DFT results

tetragonal NaZnCrO4 (space group #82) by r2SCAN+U shifted to the HSE06 gap → refractive index at 589 nm (across c) 1.91, refractive index at 589 nm (along c) 1.86
monoclinic C10H18O6Zn (space group #14) by r2SCAN+rVV10 shifted to the HSE06 gap → refractive index at 589 nm (at 24° from a) 1.67, refractive index at 589 nm (at 39° from c) 1.72, refractive index at 589 nm (along b) 1.73
monoclinic CaP7 (space group #14) by r2SCAN shifted to the HSE06 gap → refractive index at 589 nm (at 20° from c) 3.50, refractive index at 589 nm (along b) 3.92, refractive index at 589 nm (at 53° from a) 4.30
monoclinic Li3MnRuO6 (space group #5) by r2SCAN+U shifted to the HSE06 gap → refractive index at 589 nm (perpendicular to the ab plane) 2.31, refractive index at 589 nm (along a) 2.64, refractive index at 589 nm (along b) 2.65